Calculated properties

Compound; Case; Functional; Remark; Transition level above valence band of In0.5Ga0.5As (+2/+1) [eV]
As on Ga's site near the interface of Al2O3 on cation-terminated In0.5Ga0.5As(001); 0.6 Å into the In0.5Ga0.5As from interface 1, the upper cation-terminated (001) face of In0.5Ga0.5As against Al2O3, at a site bonded to 2 As + 2 O; TASK; "one site in one model; a metastable level in HSE06; not converged with the cell's size; the same calculation in HSE06 missed its lab check"; 0.34